Calculated properties

Q: What does DFT-PBEsol give for quartz-type GaPO$_4$?
A: The mean electron mass is 0.50 m_e.

Q: What does DFT-PBE give for SrPbZrTiO6 (Pmm2) (remark: doubtful)?
A: The mean electron mass is 0.83 m_e.